Computed values

formula & case & functional & remark & result \\
\hline
(2×1)-reconstructed Si(100) carrying one Cl on every dimer atom & etch step (*Si)2(*SiCl)CCl + Cl(g) → (*Si)(*SiCl)CCl2 + *Si• (Cl• breaking the C-Si back bond, from the C side; C in place of the reacting Si atom), 1.18 nm² cell & r²SCAN+rVV10 & other bonds change too; without the halogen atom's spin-orbit coupling & zero-point vibrational energy correction to the reaction energy, separated reactants to product 0.04 eV \\
hydroxylated (0001) surface of α-Al$_{2}$O$_{3}$ with a bridging OH density of 15.3 nm⁻² & reaction O-AlMe(OiPr)* + OH → O-Al(OH)(OiPr)* + Me (ligand's substitution by a radical; following O-H* + AlMe2(OiPr) → O-AlMe(OiPr)* + CH4; the grafted Al is bonded to one O and one OH of the surface), 1.37 nm² cell & r²SCAN+rVV10 & - & change in zero-point energy from the separated reactants to the separated products 0.00 eV \\
amorphous Si3N4 with 4.3 NH2 and 4.3 NH per nm² & etch step (*N)2(*NH)SiF + HF(g) + HF(g) → (*N)(*NH)SiF2 + *NH + HF(g) (HF breaking the Si-N back bond (to *N), with a second HF as the proton's relay), at the Si that starts bonded to F at 1.61, N at 1.70, N at 1.78 and N at 1.82 Å, whose 1.78 Å bond breaks, 1.16 nm² cell & r²SCAN+rVV10 & its edge-sharing tetrahedra may be unusually reactive; one patch of a glass that a learned potential made; one site of one small amorphous model; the surface is metastable, as it has a lower form & ZPE(separated products) − ZPE(separated reactants) 0.15 eV \\